Computed values

## rock salt TiN (space group #225), (110) surface plane, 9.0 Å film
rVV10 results
remark: doubtful: it includes the strain energy of another functional's geometry
surface energy σ: 2.91 J m-2